Calculated properties

the (010) HgK2Te2 surface (C2/m) (10.6 Å thick layer) was studied in HISS, where its ionization potential equals 5.34 eV.
A freestanding sheet of W2S3Se (Pc) (thickness of 2 layers) was studied in HSE03 (remark: doubtful), where its ionization potential equals 5.11 eV.
the (010) SnAg2Sc2S6 surface (C2/m) (16.7 Å thick layer) was studied in DFT-HSE06, where its ionization potential equals 5.63 eV.
Within WC, the (101) Lu2Ba3O6 surface (I4/mmm) (4.2 Å thick layer) is found to have an ionization potential of 3.73 eV.
Within DFT-r2SCAN, the (11-20) Cd3MgSe3Te surface (P3m1) (6.5 Å thick layer) is found to have an ionization potential of 5.91 eV.
Within DFT (LDA), a neutral vacant Te site (Va_Te) (site 2 of 4) in a sheet of Mo3WSe4Te4 (supercell of 72 atoms) (remark: doubtful) is found to have an ionization potential of 5.74 eV.
Within DFT-PBEsol, the (100) CaBaSi surface (Pnma) (12.7 Å thick layer) is found to have an ionization potential of 2.79 eV.
The (010) surface of GaAl2As2Sb (Imm2) (18.5 Å film) was studied in DFT-r2SCAN, where its ionization potential equals 4.93 eV.
Within DFT-r2SCAN, the (110) In2GeTe surface (I-42d) (6.8 Å thick layer) is found to have an ionization potential of 4.85 eV.
Within DFT-r2SCAN, the (100) AgNaN2O4 surface (Fdd2) (5.8 Å thick layer) (remark: doubtful: the cells may differ in a second way, such as a distortion that only some of them made, so their differences needn't come from the stated change) is found to have an ionization potential of 6.10 eV.
the (100) NiCs2H4 surface (I4/mmm) (12.2 Å thick layer) was studied in DFT (LDA), where its ionization potential equals 2.85 eV.
Within DFT-HSE06, the (100) surface of Ga2AsSb (Pmn21) (8.3 Å film) is found to have an ionization potential of 5.14 eV.